Calculated properties

(11-20)-oriented KScSe2 surface (R-3m, no. 166), t_film = 3.9 Å / hybrid DFT (HSE06) / surface energy: 0.32 J/m²
(11-20)-oriented CaMg2AsSb surface (P3m1, no. 156), t_film = 11.2 Å / hybrid DFT (HSE06) / surface energy: 0.73 J/m²
(110)-oriented Ca3PbH2 surface (Cmcm, no. 63), t_film = 13.9 Å / DFT (PBEsol) / surface energy: 0.86 J/m²
(110)-oriented Ca5PdAg4 surface (P4/mmm, no. 123), t_film = 7.6 Å / hybrid DFT (HSE06) (remark: doubtful: it includes the strain energy of another functional's geometry) / surface energy: 0.60 J/m²
ZrRhPdAl (I-4m2), (100) surface, 8.3 Å film / AM05 (remark: doubtful: it includes the strain energy of another functional's geometry) / surface energy: 2.01 J/m²
(001)-oriented UPO4Cl surface (Cmcm, no. 63), t_film = 3.5 Å / DFT (PBEsol) / surface energy: 0.65 J/m²
(110)-oriented Pd4Au3 surface (Immm, no. 71), t_film = 11.4 Å / DFT (r2SCAN) / surface energy: 1.30 J/m²
(010)-oriented ordered Cd0.75Zn0.25S0.5Se0.5 surface (Amm2, no. 38), t_film = 5.3 Å / DFT (r2SCAN) (remark: doubtful: it includes the strain energy of another functional's geometry) / surface energy: 0.53 J/m²
(001)-oriented rocksalt common salt surface, t_film = 5.6 Å / PBEsol+D3(BJ) / surface energy: 0.34 J/m² [lab value: surface energy 0.3 J/m² ((001) face, extrapolated to 0 K, cleavage or contact angle)]
La2Ni2Ga (Cmmm), (110) surface, 11.3 Å film / r²SCAN+SOC / surface energy: 1.18 J/m²
(001)-oriented NbPtSi surface (Pnma, no. 62), t_film = 11.0 Å / HSE12 (remark: doubtful: it includes the strain energy of another functional's geometry) / surface energy: 2.52 J/m²
(101)-oriented PdFeOTe surface (P4/nmm, no. 129), t_film = 3.5 Å / CHGNet 0.3.0 (machine-learned potential) (remark: doubtful: the cells may differ in a second way, such as a distortion that only some of them made, so their differences needn't come from the stated change) / surface energy: 0.29 J/m²
(10-11)-oriented mu-Nb6Ni7 surface, t_film = 8.2 Å / DFT (r2SCAN) / surface energy: 2.71 J/m²
HfPdZn2 (F-43m), (110) surface, 8.9 Å film / SevenNet-0 (machine-learned potential) / surface energy: 1.10 J/m²
(110)-oriented Pb6S5Te surface (P2/m, no. 10), t_film = 3.7 Å / DFT-LDA / surface energy: 0.62 J/m²
InTaO4 (indium orthotantalate) (Cmmm, no. 65), (100) face, t_film = 16.9 Å / hybrid DFT (HSE06) / surface energy: 2.25 J/m²
MgC2 (magnesium dicarbide) (P42/mnm, no. 136), (110) face, t_film = 5.5 Å / PET-MAD-S 1.6 (machine-learned potential) / surface energy: 0.82 J/m²
(11-20)-oriented Cd2ZnSe3 surface (P3m1, no. 156), t_film = 4.2 Å / hybrid DFT (HSE06) / surface energy: 0.24 J/m²
Rb4KF5 (I4/mmm), (100) surface, 7.9 Å film / HISS+SOC (remark: doubtful: it includes the strain energy of another functional's geometry) / surface energy: 0.34 J/m²
(010)-oriented Ti3MoIr2 surface (Cmmm, no. 65), t_film = 13.1 Å / PET-MAD-S 1.6 (machine-learned potential) / surface energy: 2.38 J/m²
(100)-oriented Nb2Cu surface (P4/nmm, no. 129), t_film = 8.1 Å / DFT (PBEsol) / surface energy: 2.49 J/m²
Hf2Te3 (R-3), (11-20) surface, 10.3 Å film / DFT (r2SCAN) / surface energy: 0.59 J/m²
(101)-oriented CaV2Ga4 surface (I4/mmm, no. 139), t_film = 8.1 Å / rMS-RPBEl (remark: doubtful: it includes the strain energy of another functional's geometry) / surface energy: 1.45 J/m²
(111)-oriented L12 TaRh3 surface, t_film = 17.8 Å / N12-SX (remark: doubtful: it includes the strain energy of another functional's geometry) / surface energy: 3.03 J/m²
(100)-oriented Ti6C2N surface (P42/mnm, no. 136), t_film = 9.9 Å / HISS (remark: doubtful: it includes the strain energy of another functional's geometry) / surface energy: 3.05 J/m²
(100)-oriented LuAu3 surface (Pmmn, no. 59), t_film = 9.8 Å / DFT (r2SCAN) / surface energy: 1.08 J/m²
TiCoAl (Cmcm), (001) surface, 8.0 Å film / EAM (force field) / surface energy: 1.39 J/m²
(11-20)-oriented ordered W0.25Mo0.75Ru surface (P-6m2, no. 187), t_film = 5.5 Å / AM05 (remark: doubtful: it includes the strain energy of another functional's geometry) / surface energy: 3.19 J/m²
BeAg2SnTe4 (I-42m), (100) surface, 12.1 Å film / SOGGA (remark: doubtful: it includes the strain energy of another functional's geometry) / surface energy: 0.48 J/m²
(10-10)-oriented Mg4Rh2Ag3 surface (P-3m1, no. 164), t_film = 15.4 Å / DFT (r2SCAN) / surface energy: 1.48 J/m²
(010)-oriented ordered Cd0.8Hg0.2Te surface (Cm, no. 8), t_film = 4.6 Å / DFT (r2SCAN) / surface energy: 0.21 J/m²
(010)-oriented MgRhSi2 surface (Cmcm, no. 63), t_film = 4.5 Å / HSE12s (remark: doubtful: it includes the strain energy of another functional's geometry) / surface energy: 1.41 J/m²